- V2Ta3Nb2C7 in R3m, rhombohedral: MVS calculated energy band gap 0.00 eV
- ordered Mg0.5Cd0.25Zn0.25Te in Cm, monoclinic, -1% uniaxial strain along [001]: GW (G₀W₀@PBEsol) calculated energy band gap 2.29 eV
- Na2PdNiH6 in P-3m1, trigonal: DFT-PBEsol calculated energy band gap 0.00 eV
- CdZrSi2O7 in C2, monoclinic: DFT (r2SCAN) calculated energy band gap 4.29 eV
- CsLiTlBi in R3m, rhombohedral: hybrid DFT (HSE06) calculated energy band gap 0.67 eV
- C6H17AsN2O5 in P-1, triclinic: rVV10 (remark: doubtful: the cell isn't fully relaxed) calculated energy band gap 3.51 eV
- TaCr3S8 in R-3m, spins parallel: PBEsol+SOC calculated energy band gap 0.00 eV
- BaRh3Ge2 in P6/mmm, hexagonal: rev-vdW-DF2 calculated energy band gap 0.00 eV
- Pd4Cd3Al in I4/mmm, tetragonal: hybrid DFT (HSE06) calculated energy band gap 0.00 eV
- C4H8N12S6 in P21/c: HSEsol+SOC calculated energy band gap 1.07 eV
- ordered In0.2Al0.4Ga0.4Sb in Cm, monoclinic, Imm2 order: DFT (r2SCAN) calculated energy band gap 0.75 eV
- ZrRhAl5 in P4/mmm, tetragonal, -2.4% biaxial strain in the (100) plane, other dimensions held: AM05 calculated energy band gap 0.00 eV
- Ga4P2AsSb in P3m1, +1.5% biaxial strain in the (0001) plane: N12 calculated energy band gap 0.00 eV
- Sc5SiSeS3 in Cm, -3.6% biaxial strain in the (010) plane: hybrid DFT (HSE06) calculated energy band gap 0.00 eV
- ordered Zr0.75Ti0.25O2 in I-42m, tetragonal, +0.8% biaxial strain in the (001) plane: hybrid DFT (HSE06) calculated energy band gap 5.13 eV
- Ti5In4 in I4/mmm, tetragonal: DFT-PBEsol calculated energy band gap 0.00 eV
- Sn2ZrS4Se2 in C2/m, monoclinic: DFT-PBEsol calculated energy band gap 0.15 eV
- La8Sc2Sb2SeS3 in C2/m: HISS calculated energy band gap 0.00 eV
- Ta3W3Mo2 in Immm, orthorhombic, -1.2% uniaxial strain along [001]: hybrid DFT (HSE06) calculated energy band gap 0.00 eV
- Ne in Im-3m: HSEsol calculated energy band gap 14.70 eV [expt.: Ne (solid, Fm-3m): band gap = 21.58 eV]
- La2Cu2O5 in Pbam, +2.4% biaxial strain in the (001) plane: PBEsol+DMFT calculated energy band gap 1.03 eV
- CuAu-ordered copper indium sulfide in P-4m2, tetragonal, -0.8% biaxial strain in the (001) plane: rMS-RPBEl calculated energy band gap 0.17 eV [expt.: unstrained CuInS2 (chalcopyrite): band gap = 1.5 eV (direct, rounded value)]
- YLuC3N6 in R3, rhombohedral: DFT (r2SCAN) calculated energy band gap 4.02 eV
- C12H16Cl2AuN4O2 in P-1, triclinic, -1.6% biaxial strain in the (001) plane: optB88-vdW calculated energy band gap 0.00 eV
- LuScMn4C4 in F222, orthorhombic, +3.6% biaxial strain in the (001) plane, other dimensions held: DFT (r2SCAN) calculated energy band gap 0.00 eV
- BaLaPSe in R3m, on the lattice of SrLaPSe: DFT (r2SCAN) calculated energy band gap 1.04 eV
- Cd6InSb in I4/mmm, tetragonal, on the lattice of Au6InSb: HISS calculated energy band gap 0.00 eV
- BaP2O4H4 in Ccce, -1% uniaxial strain along [001]: HSE06+D3(BJ) calculated energy band gap 6.58 eV
- Sn2SeSO10 in C2, monoclinic, at 4.5 GPa: DD-r2SCANH calculated energy band gap 6.23 eV
- ScAgSe2 in C2/m, monoclinic: mTASK calculated energy band gap 2.20 eV
- MgSn2I6 in C2/m, monoclinic: DFT (LDA) calculated energy band gap 1.96 eV
- C13H6Se12 in P-1, triclinic: vdW-DF-cx calculated energy band gap 0.28 eV